DFT results

[r2SCANh] monoclinic Li1 N6 Na2 O2 Sc1 in Cm: theoretical band gap = 4.7 eV
[DFT (PBE)] cubic TiNiCuAl intermetallic in F-43m: ΔEf = -0.5 eV atom⁻¹
[DFT (r2SCAN)] K2PtS in P-3m1: magnetic moment = 0.0 μB/atom
[DFT (r2SCAN)] orthorhombic Cr3 F2 Ir1 O6 in Cmmm: ΔEf = -2.1 eV atom⁻¹